formula	case	functional	remark	result
bare wurtzite ZnO(10-10) surface	F atom (in F5Mo; bonded to Mo; F-Mo 1.83 Å) of reacted MoF6 (split into F5MoO (with O from the slab, on Zn) and F (on Zn)), coverage 0.75 per nm²	r2SCAN on r2SCAN+rVV10 geometries	other products may be lower	Q_Bader of F (ground state) -0.56 e
hydroxylated monoclinic HfO2 (-111) facet with 2.3 terminal OH and 2.3 μ-OH groups per nm²	F atom (bonded to S; 2.6 Å above the adsorbate-free surface's top heavy atom) of intact adsorbed SF4, coverage 0.76 per nm²	r2SCAN on r2SCAN+rVV10 geometries	partly dissociated, with a bond stretched by over 18%; at best metastable, as a reacted form is lower	Q_Bader of F (ground state) -0.66 e; Bader charge of F with the core hole (hole charge included) 0.05 e; increase in the adsorbate's Bader electron population with the core hole (an overestimate of the charge transfer) 0.28